{"compound": "polar o-ZrO2 with 6.25% of the cations replaced by Si", "system": "Zr30Si2O64 SQS (one configuration), (111) film, in-plane strain 0% biaxial, single domain, long axis labelled 1, polarization axis labelled 3 with its sense taken from the fluorite parent", "method": "r2SCAN+rVV10", "remark": "not checked against measurements", "piezoelectric stress constant e33 [C/m2]": -1.60, "piezoelectric stress constant e31 [C/m2]": -1.52, "piezoelectric stress constant e32 [C/m2]": -1.61, "piezoelectric stress constant e15 [C/m2]": -0.26, "piezoelectric stress constant e24 [C/m2]": 0.88}
{"compound": "H interstitial in amorphous In-Ga-Zn-O (In:Ga:Zn = 1:3:6)", "system": "sample #3, 154 atoms", "method": "r2SCAN + transition-state theory", "remark": "a learned potential made the glass; the activation energy is too high, to judge by measurements", "trap-limited defect diffusivity at 400 °C as log10(D in cm²/s), EF at the CBM, trapping in charge state -1": -10.3}
{"compound": "gaseous Mo(CO)(CNMe)", "system": "name: carbonyl(methyl isocyanide)molybdenum", "method": "PBE0-D3(BJ)//ωB97X-D3(BJ)", "remark": "not checked against measurements", "anion vertical electron detachment energy (VEDE) [eV]": 1.60}
{"compound": "AlH3 adsorbed on Al-terminated Al3Ta(110)", "method": "detailed balance with unit sticking on rev-vdW-DF2", "remark": "this method missed its lab check on binding energies", "lg(k_des/s⁻¹) at T = 200 °C": -5.3, "lg(k_des/s⁻¹) at T = 300 °C": -1.5, "lg(k_des/s⁻¹) at T = 400 °C": 1.1}
{"compound": "diamond cubic Si", "space_group": "Fd-3m", "system": "interstitial O next to interstitial O, in its lowest form at each charge", "method": "DFT-r2SCAN", "lowest eigenvalue of the elastic dipole tensor in charge state 0 (positive for lattice expansion) [eV]": 4.4, "median of the three elastic dipole tensor eigenvalues for the defect with charge 0 (positive when the crystal tends to expand) [eV]": 11.9, "largest principal value of the elastic dipole tensor in charge state 0 (positive for lattice expansion) [eV]": 19.5}
{"compound": "a-Si3N4 surface bearing 4.3 NH2 groups and 4.3 NH groups per nm²", "system": "tricarbonyl(trimethylenemethane)ruthenium adsorbed on a full inhibitor layer of acetylacetone (enol) (bound by Hacac + NH2* → C5H7O2* + NH3; 3.4 per nm²), less one molecule per cell,, 10 Pa gas pressure, 1.16 nm² cell", "method": "transition-state theory on HSE06-D3(BJ)//r2SCAN+rVV10", "remark": "not checked against measurements; one patch of a glass that a learned potential made; the slab has a lower form; with estimated vibrations", "log10 θ_mol,eq (fractional, non-reactive) at 250 °C": -8.8}
{"compound": "indium gallium oxide (amorphous, 1 In per 5 Ga)", "system": "Ga atom (bonded to 5 O; to 6 O without the defect; 2.47 Å from the defect) at interstitial H (charge -1; as a hydroxyl; nearest metals Ga at 2.5 Å, In at 2.5 Å, Ga at 2.5 Å, Ga at 2.8 Å and In at 2.9 Å)", "method": "HSE06 on r2SCAN geometries", "remark": "such values missed their lab check; a learned potential made the glass; metals trap two of the electrons, and in HSE06 such forms are almost never as stable as charge +1; the sign means little, as η is near 1", "C_Q(⁷¹Ga) [MHz]": -26.9}
{"compound": "an isolated pair of neutral Mo and Hg atoms", "system": "lowest electronic state found, spin-unrestricted", "method": "scalar-relativistic Hartree-Fock", "remark": "unlike r2SCAN's", "number of excess majority-spin electrons at a distance of 0.7 Å": 4, "number of excess majority-spin electrons at a distance of 0.8 Å": 4, "number of excess majority-spin electrons at a distance of 1 Å": 4, "number of excess majority-spin electrons at a distance of 1.1 Å": 4, "number of excess majority-spin electrons at a distance of 1.2 Å": 4, "number of excess majority-spin electrons at a distance of 1.5 Å": 6}
{"compound": "gaseous Y(MeCp)3", "system": "name: tris(methylcyclopentadienyl)yttrium", "method": "binary-encounter-Bethe (BEB) theory on Hartree-Fock orbitals with an ωB97M-V threshold", "remark": "not checked against measurements; Hartree-Fock's electronic state may differ from DFT's", "ionization rate constant Kiz for Maxwellian electrons at Te = 2 eV [m³/s]": 2.5e-15, "ionization rate constant Kiz for Maxwellian electrons at Te = 3 eV [m³/s]": 1.4e-14, "ionization rate constant Kiz for Maxwellian electrons at Te = 5 eV [m³/s]": 7.2e-14, "ionization rate constant Kiz for Maxwellian electrons at Te = 10 eV [m³/s]": 3.3e-13}
{"compound": "In-doped polar orthorhombic ZrO2 (Pca2₁) with In on 6.25% of cation sites and charge-compensating vacancies on 1.56% of O sites", "system": "stress-free, one SQS (Zr30In2O63), homogeneous switching, polar layers become spacers and spacers become polar", "method": "DFT-r2SCAN", "remark": "the same calculation in r2SCAN+rVV10 missed its lab check; real films switch at far lower fields", "Ec,int from the path's maximum slope, forward direction [MV/cm]": 8.0, "backward-switching intrinsic Ec, from the steepest gradient of the energy–polarization path [MV/cm]": 7.2}
{"compound": "Li2Pd", "space_group": "P6/mmm", "method": "RPBE", "remark": "not checked against measurements; the lattice has imaginary phonons at 295 K in one or more functionals", "Fermi surface area (both spin channels included) [Å⁻²]": 23.0, "mean Fermi velocity vF [×10⁵ m/s]": 8.86, "density of states at the Fermi level [states/(eV atom)]": 0.249}
{"compound": "gas-phase reaction AlBr3(CO) → AlBr3 + CO", "method": "a collision-limit estimate on CCSD(T)//PBE0-D3(BJ)", "remark": "not checked against measurements; at the collision or kT/h limit", "log10(k∞,max/s⁻¹) at 300 °C": 13.1, "log10(k∞,max/s⁻¹) at 400 °C": 13.1}
{"compound": "interstitial H in amorphous In-Ga-Zn oxide (In:Ga:Zn = 1:2:1)", "system": "171-atom sample no. 4", "method": "HSE06 + transition-state theory with r2SCAN prefactors", "remark": "a learned potential made the glass; the activation energy is too high, to judge by measurements", "log₁₀ Dq (cm² s⁻¹), q = +1, at 100 °C": -20.3, "log₁₀ Dq (cm² s⁻¹), q = +1, at 200 °C": -16.3, "log₁₀ Dq (cm² s⁻¹), q = +1, at 300 °C": -13.8, "log₁₀ Dq (cm² s⁻¹), q = +1, at 400 °C": -12.0}
{"compound": "gaseous BF(OH)2", "system": "name: fluorodihydroxyborane", "method": "ωB97X-D3(BJ)", "B–F interatomic distance [Å]": 1.340, "shortest centre–ligand B–O bond distance [Å]": 1.357, "max. central atom-ligand distance d(B-O) [Å]": 1.367, "smallest fluorine–boron–oxygen angle [deg]": 118, "∠(F–B–O)_max [deg]": 120, "∠O–B–O [deg]": 122}
{"compound": "wurtzite Al0.75Sc0.25N with In on 12.5% of the cation sites", "system": "stress-free, one quasi-random Al30Sc12In6N48 cell", "method": "DFT-PBEsol", "ε⊥^S (static, E ⊥ c)": 10.04, "ε∥(0) for E ∥ c at fixed strain": 12.94}
{"compound": "Ti substituting for Rh at the Σ5 (310)[001] symmetric tilt grain boundary in CsCl-type RhAl", "system": "substituting for Rh 1.3 Å from the boundary plane, one solute atom per 0.84 nm²", "method": "DFT-r2SCAN", "remark": "not checked against measurements", "impurity segregation energy with respect to a substitutional lattice site in bulk RhAl (negative if bound) [eV]": -1.35}
{"compound": "aqueous cleavage of the Si-O bond of SiF3-OSO2OH (a cluster model of SiO2 in sulfuric acid) by water (helped by H3PO4)", "system": "1 M etchant, 3 more waters treated explicitly, associative channel", "method": "PBE0-D3(BJ)/SMD//B3LYP-D4", "remark": "this method missed its lab check; in ωB97M-V/SMD it lies below a neighboring minimum, so is no barrier from that side", "ΔG(separated reactants → H-transfer TS3) at 25 °C [kJ mol⁻¹]": -51.2}
{"compound": "the gas-phase dissociative ionization e⁻ + PdH → Pd⁺ + H + 2 e⁻", "method": "ωB97M-V//ωB97X-D3(BJ)", "remark": "not checked against measurements; includes a large, rough spin-orbit shift", "thermodynamic threshold (T = 0 K) [eV]": 10.42}
{"compound": "single F-for-O substitution in an amorphous oxide with cation composition In:Ga:Zn = 2:2:1", "system": "O position with first-shell Ga at 1.88, 1.93 Å and In at 2.13 Å in the undefected host, EF at the CB minimum, (1/2)F2 and (1/2)O2 as energy references", "method": "HISS", "remark": "a learned potential made the glass; not checked against measurements; one site in one model", "formation energy in charge state +1 [eV]": -0.08, "formation energy in charge state -1 [eV]": 0.57}
{"compound": "shorted metal-ferroelectric-metal structure of Pca2_1 Hf0.5Zr0.5O2(001) with Mo(110) as top and bottom electrodes", "system": "monodomain layer 8 cation planes thick, ordered cation sublattice, abrupt junctions, bcc Mo strained to be commensurate with the layer, P measured from cubic fluorite, H-rich upper interface (1/2 extra per outermost cation), polarized toward it", "method": "LDA on r2SCAN+rVV10 geometries", "remark": "not checked against measurements", "Φn(top interface) − Φn(stoichiometric top interface) [eV]": 0.39}
{"compound": "a (001) superlattice of rutile TiO2 and SiO2", "system": "7 and 1 cation planes in turn, stress-free, space group C2/m, the ideal rutile cell's axes a ≤ b", "method": "DFT (LDA)", "remark": "the same calculation in PBEsol on the r2SCAN+rVV10 structure missed its lab check", "electronic dielectric constant along a": 6.85, "high-frequency relative permittivity ε∞ in the b direction": 6.85, "optical permittivity ε∞ along c": 8.12}
{"compound": "Mo2 cluster on Cu(111)", "system": "best structure from the search, no reaction with the substrate", "method": "DFT-PBEsol", "remark": "the same calculation in r2SCAN+rVV10 missed its lab check", "−E_form per atom of the adsorbed cluster, relative to isolated adatoms (positive = stable) [eV]": 1.72, "E_(N−1) + E1 − EN (adsorbed clusters and isolated adatom) [eV]": 3.44, "excess energy per atom relative to the bulk metal [eV]": 2.53, "mean adsorption energy per atom relative to free atoms (positive = exothermic) [eV]": 4.59}
{"compound": "amorphous In-Ga-Zn oxide (In:Ga:Zn = 4:1:1)", "system": "Ga atom (bonded to 4 O; 2.88 Å from the defect) at interstitial H (charge -1; as H on metal; nearest metals Zn at 1.8 Å, In at 1.8 Å, In at 2.8 Å, Ga at 2.9 Å and In at 3.0 Å)", "method": "LAK on r2SCAN geometries", "remark": "such values missed their lab check; a learned potential made the glass; usually not the lowest form at this charge", "C_Q(⁷¹Ga) [MHz]": 14.7}
{"compound": "reaction InBr3(CO)⁺(g) → InBr2(CO)(g) + Br⁺(g)", "method": "ωB97M-V//ωB97X-D3(BJ)", "remark": "not checked against measurements", "energy of dissociation at 0 K [eV]": 5.07}
{"compound": "gas-phase ion-pair formation e⁻ + Hf(CH2SiMe3)Cl3 → HfCl3⁻ + CH2SiMe3⁺ (rearranged) + e⁻", "method": "ωB97M-V//ωB97X-D3(BJ)", "remark": "not checked against measurements", "thermodynamic threshold (T = 0 K) [eV]": 8.59}
{"compound": "polar o-phase (Pca21) ZrO2 (010) film with 4 layers of metal ions and vacuum on both sides", "system": "polar axis [001], F-substituted surfaces, 2 O per 27 Å² on each face exchanged for 2 F apiece", "method": "r2SCAN+rVV10", "remark": "not checked against measurements; it may have no barrier to the lower form; only metastable; the k-mesh can miss a band edge", "electron affinity (EA) from the bulk conduction band minimum, higher-vacuum-level face [eV]": 5.36, "electron affinity (EA) based on the bulk conduction band edge, on the side where the vacuum level is lower [eV]": 3.60}
{"compound": "SiF2(OSiH3)⁻ formation by electron attachment to gas-phase SiF3(OSiH3) with loss of a neutral fluorine atom", "method": "PBE0-D3(BJ)//ωB97X-D3(BJ)", "remark": "not checked against measurements", "thermodynamic threshold (T = 0 K) [eV]": 4.65}
{"compound": "bare W(110) slab", "system": "tetrakis(dimethylamido)hafnium adsorbed on a full inhibitor layer of 3-hexyne (bound by hexyne → C6H9* + ½ H2; 3.4 per nm²), 10 Pa gas pressure, 1.48 nm² cell", "method": "transition-state theory on rev-vdW-DF2//r2SCAN+rVV10", "remark": "not checked against measurements; with estimated vibrations", "log10 θ_mol,eq (fractional, non-reactive) at 250 °C": -10.1}
{"compound": "c-BN", "system": "B vacancy defect (Vac_B), charge -2, spin 1/2, about C3v symmetry, nucleus: B with 4 N at 1.56 Å, 3.83 Å from the atom with the most spin, mean of 3 alike", "method": "PBEsol on HSE06 geometries", "remark": "not a gapped ground state in this method", "a_iso(¹¹B) [MHz]": 1.44, "dipolar hyperfine coupling T of ¹¹B (A∥ = a_iso + 2T) [MHz]": 0.64, "e²qQ/h for ¹¹B [MHz]": 0.10, "integrated spin magnetization in the atom's Voronoi volume [electrons]": 0.003}
{"compound": "gaseous CHF2CF2CH2F", "system": "name: 1,1,2,2,3-pentafluoropropane", "method": "CCSD(T)//ωB97X-D3(BJ)", "IE_v [eV]": 12.72, "ionization energy (adiabatic) [eV]": 11.49}
{"compound": "gas-phase reaction CoCp(CO)(PH3) → CoCp(PH3) + CO", "method": "r2SCAN-D4//PBE0-D3(BJ)", "remark": "this method missed its lab check", "enthalpy of bond dissociation at 298 K [kJ mol⁻¹]": 195.3}
{"compound": "ordered Hf0.5Zr0.5O2", "space_group": "Pc", "system": "Si_i migration, an ordered alloy, path: the lowest for long-range travel along one line, charge +4", "method": "DFT-HSE06", "remark": "a rival form or path lies close; not checked against measurements", "migration volume ΔVm = ∂Em/∂P [Å3]": -2.7, "dE_m/dε for in-plane biaxial strain, (001) plane (ε > 0 in tension) [meV/%]": 140, "strain sensitivity of the diffusion (migration) barrier, ∂Em/∂ε, uniaxial stress along [100], tension positive [meV/%]": 82}